Crystal; Symmetry; Method; Calculated band gap [eV]
Rb5OCl3; P4/mmm; HSE; 1.6
Nb4Ni2C; Fd-3m; r2SCAN+rVV10; 0.0